Computed values

Formula & Space group & Case & Method & Boron-11 quadrupole coupling constant (QCC) [MHz] & Local spin population from Voronoi analysis [electrons] \\
\hline
BN & F-43m & vacancy of B, charge -1, spin 1, about Cs symmetry, nucleus: B with 4 N at 1.51 to 1.60 Å, 3.04 Å from the atom with the most spin, mean of 2 alike & r2SCAN on HSE06 geometries & -0.81 & -0.001 \\